clean Ru(0001) surface, O atom (bonded to C, and to Ru of the surface; accepting an H bond from O) of intact adsorbed 2,2,6,6-tetramethyl-3,5-heptanedione (enol), coverage 0.63 per nm²
functional: r2SCAN on r2SCAN+rVV10 geometries
O Bader charge (ground state): -1.10 e
atoms-in-molecules (AIM) charge on O with the core vacancy present and its charge counted: -0.72 e
Bader electron gain ΔN of the adsorbate in response to core ionization (overestimates the transferred charge): 0.72

4H-SiC(0001) with one OH on every top-layer Si atom, ordered monolayer of the aminosilane C16H21NSi (O-H* + R-SiMe2(NMe2) → O-SiMe2R* + HNMe2, R = biphenyl-4-yl)
functional: r2SCAN+rVV10 on rev-vdW-DF2 geometries
remark: not checked against measurements; on the hexagonally stacked one of this polytype's two terraces; a small difference, which magnifies errors
differential reaction energy per molecule from 2.44 to 3.05 molecules/nm² (negative = favorable): -0.3 eV

HfZrO4 [Pc], V_O–H_i complex, on the O site with 2 Hf + 2 Zr neighbours at a mean 2.19 Å, net spin 1 μB at charge 0 and 0 μB at charge -1, in a metastable form at charge 0
functional: DD-r2SCAN
remark: one charge is never the lowest (negative U); one vibration describes it poorly; such values missed their lab check
Huang–Rhys factor on the q = 0 potential energy surface, starting from the q = -1 structure: 27
effective mode energy in charge state 0, one-dimensional 0/-1 configuration coordinate: 34 meV
Huang–Rhys factor on the q = -1 potential energy surface, starting from the q = 0 structure: 23
effective mode energy in charge state -1, one-dimensional 0/-1 configuration coordinate: 35 meV

C-type (bixbyite) In2O3(111) without adsorbates, surface In atom (bonded to 5 O, and to O of the adsorbate; 1.1 Å below the adsorbate-free surface's top heavy atom) beside intact adsorbed MoO2Cl2, coverage 0.56 per nm²
functional: PBEsol ΔSCF on r2SCAN+rVV10 geometries
remark: its lab check passed, but had no case like this; at best metastable, as a reacted form is lower
ΔBE(In 3d5/2) vs. the substrate peak: 0.48 eV

EtSH adsorbed on GaN(10-10), with one OH on each top Ga and one H on each top N, coverage 1.01 per nm², intact
functional: rev-vdW-DF2//r2SCAN+rVV10
remark: not checked against measurements
adsorption energy E_ads (negative = exothermic): -0.43 eV

Si30C10O55H30 supercell representing OSG (SiCOH) with 1 terminal methyl per 3 Si, reaction Si-CH3 + CH3OH → Si-OCH3 + CH4 of one molecule with one Si-CH3 bond, at one 1.83 Å bond picked for a low product, with the attacked Si bonded to 3 O and 1 C, and the leaving C to 3 H and 1 Si at angles of 110°, 111° and 112° to the bond, before the molecule comes
functional: r2SCAN+rVV10
remark: the glass is a bond-switching model
attacked-Si Bader charge: 3.15 e
partial charge (Bader) on the leaving C: -0.73 e

hydroxylated monoclinic HfO2(-111), with 2.3 terminal OH and 2.3 bridging OH per nm², C atom (in C13H17HfO; bonded to 3 H and C; one of 2 alike) of the adsorbed product of the step O-H* + Hf(MeCp)2Me(OMe) → O-Hf(MeCp)2(OMe)* + CH4, coverage 0.76 per nm²
functional: HSE06 ΔSCF on r2SCAN+rVV10 geometries
remark: not checked against measurements; the product may have lower forms
core-level C 1s binding-energy shift (relative to C bonded to 3 H and C in gaseous Hf(MeCp)2Me(OMe)): -0.21 eV

the gas-phase oxidative addition Rh(CH2CHCH2)(CO)2 + HBr → RhH(CH2CHCH2)Br(CO)2
functional: ωB97X-D3(BJ)
Hirshfeld atomic charge on rhodium in reactant 1: 0.16 e
separation between the Br and H atoms of the second reactant's reacting bond: 1.42 Å
Br–H Mayer bond order in the second reactant (reacting bond): 0.99
Hirshfeld partial charge on the Br atom of the second reactant: -0.10 e

Al(CH3)2Cl adsorbed on the Al/Sc-terminated (111) surface of Al3Sc at an acetylacetonate precoverage of 2.5 nm⁻², 2.03 nm² cell, acac: acetylacetonate
functional: optB88-vdW//rev-vdW-DF2
remark: the same calculation in rev-vdW-DF2 missed its lab check on clean surfaces; an adsorbed state may be short-lived; the clean surface's cell may differ in width; it binds differently on the clean surface
adsorption energy penalty vs. the clean surface (positive = weaker binding): 0.00 eV

amorphous SiO2 surface with an OH density of 4.1 nm⁻², etch step (*O)3SiF + HF(g) → (*O)2SiF2 + *OH (HF breaking the Si-O back bond), at a site where one Si atom starts bonded to F at 1.59, O at 1.60, O at 1.63, O at 1.63 Å, 1.45 nm² cell
functional: transition-state theory on RPBE//r2SCAN+rVV10
remark: r2SCAN+rVV10 missed its lab check on barriers; one patch of a glass that a learned potential made; one site of one small amorphous model; the reference surface relaxed to a lower form; the surface is metastable, as it has a lower form
log10 k_ads→TS (s⁻¹) at 25 °C, adsorbed state as reactant: -5.7
log10 k_ads→TS (s⁻¹) at 250 °C, adsorbed state as reactant: 2.1

Re at the Σ9 (114)[1-10] symmetric tilt grain boundary in bcc W, one solute atom per 0.85 nm²
functional: DFT-PBEsol
remark: only its sign in r2SCAN was checked against measurements
solute-induced change in the work of separation per solute atom in the Rice-Wang model, lowest-energy site on either fracture surface (negative = embrittling): 0.33 eV

zinc-blende SiGe [F-43m], P_Ge–F_i complex, an ordered alloy, charge 0, C3v symmetry, atom: the defect's F, with 1 Si as neighbours
functional: DFT-r2SCAN
highest single-atom vibrational wavenumber with all other atoms frozen: 413 cm-1
Einstein-oscillator wavenumber ν̃_E for one atom vibrating along its second-stiffest axis in an otherwise rigid lattice: 255 cm-1
Einstein wavenumber along the softest principal axis (all other atoms fixed): 254 cm-1

bixbyite Y2O3, Zr_Y–H_i complex, charge -1, spin 1/2, on the Y site with 6 O at a mean 2.28 Å, about C1 symmetry, nucleus: O with 1 Zr at 2.17 Å and 3 Y at 2.25 to 2.32 Å, 2.17 Å from the atom with the most spin
functional: r2SCAN on HSE06 geometries
remark: in a test radical the isotropic part was over 25% off the all-electron value
¹⁷O isotropic hyperfine coupling constant: -10.0 MHz
¹⁷O dipolar hyperfine coupling T (A∥ = a_iso + 2T): -3.52 MHz

clean Cu(110) surface, N atom (in NH2; bonded to 2 H, and to 2 Cu of the surface; one of 2 alike) of the adsorbed product of the step N2H4 → NH2* + NH2* (N2H4 dissociates at its N-N bond), coverage 0.93 per nm²
functional: RPBE ΔSCF on r2SCAN+rVV10 geometries
remark: the product may have lower forms
EB(N 1s) (EF = 0, calibrated to one experimental line): 397.74 eV

gaseous AsH2(NEtMe), name: (ethylmethylamino)arsine
functional: G0W0@ωB97X-D3(BJ)//ωB97X-D3(BJ)
remark: not checked against measurements
binding energy of occupied level 12, counted from the highest, with levels of like energy grouped: 20.7 eV
binding energy of occupied level 13, counted from the highest, with levels of like energy grouped: 21.9 eV
binding energy of occupied level 14, counted from the highest, with levels of like energy grouped: 24.0 eV
binding energy of occupied level 15, counted from the highest, with levels of like energy grouped: 27.8 eV

corundum (Al2O3), Zr_Al–Zr_Al complex, charge +1, spin 1/2, about D3 symmetry, nucleus: Al with 6 O at 1.84 to 1.97 Å, 3.27 Å from the atom with the most spin, mean of 6 alike
functional: DFT-HSE06
remark: the isotropic part lacks core polarization
²⁷Al Fermi contact coupling A_iso: 0.70 MHz
²⁷Al anisotropic hyperfine constant b (A∥ = a + 2b): 0.30 MHz

reaction Ru(tmm)(CO)3* → Ru(tmm)(CO)2* + CO* on Al-terminated RuAl(100) precovered with 1.9 tmm per nm², 1.61 nm² cell, tmm: trimethylenemethane
functional: r2SCAN+rVV10//rev-vdW-DF2
remark: the same calculation in rev-vdW-DF2 missed its lab check on clean surfaces' barriers; it binds differently on the clean surface
change in apparent activation energy relative to the clean surface, both measured from the gas phase: -0.28 eV

gas-phase reaction BH2N(C(CH3)(NCH3))(CH3) → CH3NC(CH3)NCH2 + BH3
functional: transition-state theory on ωB97M-V//PBE0-D3(BJ) with Lindemann falloff
remark: this method missed its lab check on main-group rates; the saddle lies below the separated products
log10 of the upper-bound rate coefficient in s⁻¹ (300 °C, 100 Pa N2 buffer gas): -5.6

cubic WN [Pm-3m], Y_W defect
functional: DFT-r2SCAN
remark: not checked against measurements
heat of solution of yttrium (references: bulk Y and bulk W): 1.09 eV

cubic MgO [Fm-3m], V_Mg defect, net spin 2 μB at charge 0 and 1 μB at charge -1
functional: DFT-r2SCAN
remark: less sure for a partly filled level; from an extrapolated curve; such values missed their lab check
relaxation energy in charge state 0, from the equilibrium geometry of charge state -1: 0.49 eV
Huang–Rhys factor on the q = 0 potential energy surface, starting from the q = -1 structure: 6.0

zinc-blende BAs, Fe_B defect, net spin 5 μB at charge 0 and 4 μB at charge -1
functional: DD-r2SCAN
remark: the spin is unsure; such values missed their lab check
vertical emission energy for radiative capture of an electron by the defect in charge state 0: 1.17 eV
vertical photoionization energy for electron emission from charge state -1: 1.26 eV
vertical emission energy for recombination of a valence band hole with the defect in charge state -1: 0.62 eV
vertical absorption energy for exciting a valence band electron to the defect at charge 0: 0.71 eV

one O2 molecule on free-standing nanoporous graphene (one C6 ring removed, 6 edge atoms each passivated by one H)
functional: rev-vdW-DF2 on r2SCAN+rVV10 geometries
remark: r2SCAN+rVV10 missed its lab check on the few such cases measured; the gas may also react with the sheet
physical adsorption energy (negative = energetically favorable): -0.139 eV

a-In-Ga-O (cation ratio In:Ga = 1:1), Ga atom (bonded to 4 O; 3.76 Å from the defect) at an O vacancy (charge 0; the missing O was bonded to 3 In and 1 Ga; nearest metals Ga at 1.5 Å, In at 2.0 Å, In at 2.4 Å, In at 2.5 Å and Ga at 3.5 Å)
functional: DFT-r2SCAN
remark: not checked against measurements; a learned potential made the glass; with the core hole its sign may differ
ΔEB(Ga 1s, initial state) with respect to the pristine-film Ga average: -0.35 eV
initial-state gallium 1s core-electron binding energy minus that of the same atom without the defect: 0.08 eV

amorphous Ga-Zn oxide (Ga:Zn = 1:5), O atom (bonded to 4 Zn; 3.82 Å from the defect) at an O vacancy (charge +2; the missing O was bonded to 4 Zn; nearest metals Zn at 2.1 Å, Zn at 2.6 Å, Zn at 2.7 Å, Zn at 2.8 Å and Zn at 3.4 Å)
functional: DFT-r2SCAN
remark: such values missed their lab check; a learned potential made the glass
¹⁷O NMR quadrupolar coupling parameter C_Q: -2.88 MHz
ηQ: 0.86